Calculated properties

| crystal | symmetry | system | functional | remark | defect formation energy [eV] |
|---|---|---|---|---|---|
| Zn2SnO4 | P4122 | neutral Zn vacancy, site 4a at 0 0.22 0, Zn-rich | r2SCAN | - | 6.1 |
| chalcostibite CuSbS₂ | - | V_Sb× defect, Sb-rich | r2SCAN+rVV10 | - | 1.6 |
| hexagonal MgB₂ | - | V_B× defect, B-rich | r2SCAN | - | 1.8 |
| FeBa₃SbO₇ | I4mm | V_O× defect, site 2a at 0 0 0.69, O-rich | r2SCAN+U | - | 3.0 |
| Mo₁₆YO₄₄ | P1 | V_O× defect, site 1a at 0.0 0.53 0.75, O-rich | r2SCAN+U | Another defect let the crystal relax to a form that is 6 meV per atom lower, so the crystal is unstable at 0 K, and these numbers are for the undistorted form | 3.5 |
| Ba₂Si | Pnma | V_Ba× defect, site 4c at 0.02 0.25 0.17, Ba-rich | r2SCAN | - | 1.8 |
| In₉Ni₄Sm₁₁ | Cmmm | V_Sm× defect, site 4i at 0 0.16 0, Sm-rich | r2SCAN | - | 1.8 |
| SrMgS₂O₈ | R3̄ | V_S× defect, S-rich | r2SCAN | - | 9.7 |
| C6H8CdCl2N2 | P21/m | neutral Cd vacancy, Cd-rich | r2SCAN+rVV10 | - | 3.2 |
| marcasite-type RuAs2 | Pnnm | neutral Ru vacancy, Ru-rich | r2SCAN | - | 3.3 |
| Ge₃N₄ | P31c | V_Ge× defect, site 6c at 0.08 0.51 0, Ge-rich | r2SCAN | - | 6.5 |
| AuCu3-type In₃Sc | Pm3̄m | V_Sc× defect, Sc-rich | r2SCAN | - | 1.5 |